ScCd4 [I4/m], -3% [001] uniaxial strain
functional: GGA-PBE
DOS at EF: 0.569 states/eV per atom

SnGe [P63mc]
functional: r²SCAN
DOS at EF: 0.009 states/eV per atom

TlInAsBr [Fmmm], +2% (100) biaxial strain
functional: rVV10
DOS at EF: 0.183 states/eV per atom

Mn2FeCo [P4/mmm], +1% [001] uniaxial strain
functional: SCAN
DOS at EF: 0.474 states/eV per atom
average band velocity magnitude at EF: 3.615 10⁵ m/s
DOS spin polarization near EF: 69.41 %
largest local spin magnetic moment μ_spin: 2.982 Bohr magnetons

NiSi2 [I4/mmm]
functional: AM05
DOS at EF: 0.573 states/eV per atom
average band velocity magnitude at EF: 6.329 10⁵ m/s
G_VRH: 20.70 GPa
E_VRH: 59.46 GPa
energy difference ΔE with respect to the fluorite structure: 354.0 meV/atom
VRH Poisson's ratio: 0.436

NiWNb2Mo4 [P4/mmm]
functional: GGA-PBE
DOS at EF: 1.236 states/eV per atom

HfCoPtSi2 [I-4m2]
functional: GGA-PBEsol
DOS at EF: 0.536 states/eV per atom

ordered Ta0.5Nb0.5Si [R-3m]
functional: r²SCAN
DOS at EF: 0.548 states/eV per atom
average band velocity magnitude at EF: 6.039 10⁵ m/s

FePdAgIn [F-43m]
functional: r²SCAN
DOS at EF: 0.487 states/eV per atom
average band velocity magnitude at EF: 5.241 10⁵ m/s
DOS spin polarization near EF: -41.82 %
largest local spin magnetic moment μ_spin: 3.312 Bohr magnetons

TiTa [Cmmm], +0.5% (010) biaxial strain
functional: DFT-LDA
DOS at EF: 1.862 states/eV per atom
average band velocity magnitude at EF: 3.440 10⁵ m/s

Ti2CN [P4/mmm], +1% uniaxial strain along [100]
functional: GGA-PBEsol
DOS at EF: 0.311 states/eV per atom
average band velocity magnitude at EF: 6.080 10⁵ m/s
E_strain: 1.420 meV/atom
axial stress under uniaxial loading (tensile positive): 4.838 GPa

BaSi [Cmcm], constrained to the BaGe lattice
functional: AM05
DOS at EF: 0.255 states/eV per atom

Cs2CrCl4 [I4/mmm]
functional: SCAN
DOS at EF: 0.103 states/eV per atom
DOS spin polarization near EF: 100 %
largest local spin magnetic moment μ_spin: 3.775 Bohr magnetons

rock salt NbC [Fm-3m]
functional: r²SCAN
DOS at EF: 0.359 states/eV per atom
average band velocity magnitude at EF: 8.427 10⁵ m/s

Ti2Se3Te [P3m1], -0.5% biaxial strain in the (0001) plane
functional: PBE+D3(BJ)
DOS at EF: 0.498 states/eV per atom
E_strain: 0.472 meV/atom
average in-plane stress (tensile positive): -0.542 GPa

δ-HfN
functional: GGA-PBE
DOS at EF: 0.299 states/eV per atom
average band velocity magnitude at EF: 11.17 10⁵ m/s